DFT results

* Fe3O4 (P41): r2SCAN+U ρ_calc 5.11 g/cc, decomposition energy ΔEd (compound minus competing phases) -33 meV atom⁻¹; vs experiment: Fe3O4 (Fd-3m): density 5.18 g/cm³ (298 K)
* HfRhSn (P-62m): r2SCAN meta-GGA ρ_calc 11.89 g/cc, decomposition energy ΔEd (compound minus competing phases) 17 meV atom⁻¹, cohesive energy of the solid 5.78 eV atom⁻¹, DOS at the Fermi level 0.24 per eV per atom
* tetragonal IrTi: DFT (PBEsol) ρ_calc 13.65 g/cc, DOS at the Fermi level 1.04 per eV per atom
* Na2YbCdSb2 (Pmc21): r2SCAN+rVV10 ρ_calc 5.89 g/cc, decomposition energy ΔEd (compound minus competing phases) -14 meV atom⁻¹, cohesive energy of the solid 2.62 eV atom⁻¹
* KLiO₂Zn (#156): r2SCAN meta-GGA ρ_calc 3.80 g/cc, decomposition energy ΔEd (compound minus competing phases) 47 meV atom⁻¹, cohesive energy of the solid 3.58 eV atom⁻¹
* MgN₆Ti₅ (#12): r2SCAN meta-GGA ρ_calc 5.07 g/cc, decomposition energy ΔEd (compound minus competing phases) -8 meV atom⁻¹, cohesive energy of the solid 6.32 eV atom⁻¹, DOS at the Fermi level 0.34 per eV per atom
* BaPtRa₇ (#71): r2SCAN meta-GGA ρ_calc 5.40 g/cc, cohesive energy of the solid 2.23 eV atom⁻¹, DOS at the Fermi level 0.65 per eV per atom
* FLaO₂Pd (#62): r2SCAN meta-GGA ρ_calc 6.80 g/cc, cohesive energy of the solid 5.39 eV atom⁻¹